First-principles data

Formula, Space group, Case, experiment, Method, Remark, Result
Ti3CN2, No. 12, C2/m atomic arrangement, -, PBEsol, -, enthalpy of formation -1.6 eV/atom
zinc-blende indium(III) antimonide, No. 216, +2% (111) biaxial strain, -, PBE+D4, -, strain energy 7.103 meV per atom; avg. in-plane stress (+ = tension) 1.597 GPa
4H-zinc(II) sulfide, No. 186, -, -, PBE, -, ΔE relative to P3m1 0.66 meV per atom
YHf2TaO8, No. 82, -, -, r2SCAN, -, hole conductivity effective mass (directional harmonic mean) 1.881 m_e
Au2C, No. 136, -, -, PBEsol, -, D_calc 14.79 g/cm^3; mean NN distance 2.129 angstrom; lattice parameter a 4.980 angstrom; c lattice constant 3.678 angstrom; average distance from the Au site to its 3 nearest neighbors 2.247 angstrom
Ru3NiCuAl3, No. 38, -, -, PBEsol, -, enthalpy of formation -0.4 eV/atom
TaMoN2, No. 25, -, -, PBEsol, doubtful: it includes the strain energy of another functional's geometry, enthalpy of formation -0.9 eV/atom
GaAl4P5, R3m, -, -, PET-OMat-S (machine-learned potential), -, enthalpy of formation -0.6 eV/atom
InGaP2, R3m, on the lattice of InGaAs2, "unstrained Ga0.5In0.5P (CuPt-ordered, R3m): band gap = 1.85 eV (298 K, ordered alloy, smallest gap observed)", r2SCAN, -, calculated E_gap 0.5 eV
Sr2TiMnO6, P4/mmm, -, -, LDA, not the ground state, average volume per atom 11 Å³/atom
white tin (elemental tin), -, -, -, PBE+D3, -, density of electronic states g(E) within roughly 0.2 eV on either side of the Fermi level 0.469 states/eV per atom; ⟨v_F⟩ 12.86 10⁵ m/s
ordered MoS1.5Te0.5, -, "two-dimensional crystal, isotropic in-plane strain of -3%", -, PBEsol, -, ionisation energy 5.0 eV
Al2Sc3N5, C2/m, -, -, PBEsol, -, D_calc 4.233 g/cm^3; mean NN distance 2.079 angstrom; lattice parameter a 9.566 angstrom; b 4.378 angstrom; c lattice constant 6.747 angstrom; β (conventional cell) 134.0 °
WMoIrCu, No. 25, -, -, PBEsol, -, density of electronic states g(E) within roughly 0.2 eV on either side of the Fermi level 0.663 states/eV per atom; ⟨v_F⟩ 4.114 10⁵ m/s; direction-averaged Drude plasma frequency 5.028 eV; direction-averaged resistivity scaling figure of merit (ρ_0λ) 9.392 10⁻¹⁶ Ω m²
NbW2MoS8, No. 156, +0.8% (0001) biaxial strain, -, PBE+D3(BJ), -, out-of-plane strain ε_⊥ for the (0001) orientation -0.231 %
GeSSe, No. 7, -, -, PBE+D3(BJ), -, average electron effective mass 0.64 m_e